Calculated properties

With GGA-PBEsol, we obtain for Co2Pt3Si10 (space group I4/mmm) an energy of formation of -0.55 eV/atom.
With rev-vdW-DF2, we obtain for AlBN2 (space group P-6m2) an energy of formation of -0.50 eV/atom.